[HSE] α-quartz SiO2 (P3221), Ge_Si–V_O, charge +1, spin 1/2, about C1 symmetry, nucleus: O with 1 Si at 1.61 Å and 1 Ge at 1.75 Å, 1.75 Å from the atom with the most spin, the 3rd highest in isotropic coupling's size of 3 such (remark: this charge is never the stable one): ¹⁷O A-tensor eigenvalue of smallest magnitude = -18.7 MHz, oxygen-17 hyperfine interaction tensor eigenvalue with the middle absolute value = -19.0 MHz, ¹⁷O A-tensor eigenvalue of largest magnitude = -84.0 MHz, A_iso^core(¹⁷O) = 17.3 MHz